Calculated properties

- C7H4ONBr (P21): r2SCAN + SOC valence-band spin splitting Δ_v 5 meV, SOC-induced conduction-band spin splitting 0.00 meV
- K5Pb3As3 (Pnma, No. 62): r2SCAN + SOC valence-band spin splitting Δ_v 0.00 meV, valence-band spin-splitting constant 0.00 eV Å, SOC-induced conduction-band spin splitting 0.00 meV, conduction band spin splitting parameter α_c 0.00 eV Å
- C10H20O3S2 (P-1, No. 2): r2SCAN + SOC valence-band spin splitting Δ_v 0.00 meV, valence-band spin-splitting constant 0.00 eV Å, SOC-induced conduction-band spin splitting 0.00 meV, conduction band spin splitting parameter α_c 0.00 eV Å
- Cs3IBr2 (P-3m1, No. 164): r2SCAN + SOC valence-band spin splitting Δ_v 0.00 meV, valence-band spin-splitting constant 0.00 eV Å, SOC-induced conduction-band spin splitting 0.00 meV, conduction band spin splitting parameter α_c 0.00 eV Å